Computed values

- RhAl3 (space group P4/mmm), Ni substituting for Rh, 1 in 8: DFT-PBE substitutional energy 0.70 eV
- Ta3NbSi4C8 (space group P3m1): DFT-PBE density of states N(E) averaged over approximately EF ± 0.4 eV 0.245 states/eV per atom
- LaRu2Si2 (space group I4/mmm), neutral Ru vacancy, 25-atom cell, from the pure elements: SevenNet-l3i5 (machine-learned potential) ΔEf 1.76 eV
- HgZnF4 (100) surface (space group Cmmm), 10.5 Å thick: PBEsol+D3(BJ) CBM depth below vacuum 5.73 eV
- CsZnBr3 (space group P6_3/mmc): PET-OMat-S (machine-learned potential) bulk modulus B 11 GPa
- NiAsSe3 (space group C2/m): DFT-PBE density of states N(E) averaged over approximately EF ± 0.4 eV 0.576 states/eV per atom
- GaAs (110) surface, 8.0 Å thick: WC calculated bandgap energy 0.98 eV; vs experiment: bulk GaAs (cubic, F-43m): band gap = 1.42 eV (direct)
- 2H-WTe2: rev-vdW-DF2 lattice constant a 3.549 angstrom, unit-cell parameter c 14.12 angstrom, ρ 9.465 g cm⁻³, average nearest-neighbor distance ⟨dNN⟩ 2.743 angstrom, mean interlayer spacing ⟨d⟩ 7.059 angstrom; vs experiment: WTe2 (Pmn21): density = 9.4 g/cm³
- BaAg2S2 (11-20) surface (space group P-3m1), 8.8 Å thick: HSE06@PBE calculated bandgap energy 2.07 eV
- α-Ti (space group P63/mmc), (0001) surface, 11.5 Å film: DFT-PBE (remark: doubtful: it includes the strain energy of another functional's geometry) E_surf 1.99 J/m²; vs experiment: Ti (P63/mmc): mean surface energy = 1.7 J/m²
- In2Ga2AsSb3 (space group P1), neutral Ga vacancy (next to 4 Sb), 32-atom cell, from the pure elements: DFT (r2SCAN) ΔEf 2.45 eV
- rock-salt LaSe (001) surface (space group Fm-3m), 9.2 Å thick: DFT-PBE E_surf 0.46 J/m²